As measured, BP (cubic, F-43m) has a formation enthalpy of -29 kcal/mol (295 K, from violet phosphorus). wurtzite BP was studied in DFT (LDA) (remark: doubtful: it includes the strain energy of another functional's geometry), where its formation energy per atom equals -0.43 eV/atom.